DFT results

When a (100)-oriented surface of calcium tin oxide (Ca2SnO4) (Pbam) (14.3 Å thick film) is calculated with HSE12s, the theoretical electronic band gap is 3.26 eV. In the lab, bulk Ca2SnO4 (Pbam) shows a band gap of 5.05 eV.

We ran mTASK on ZnSi2O5 (Cmcm) and found that its theoretical electronic band gap is 5.90 eV.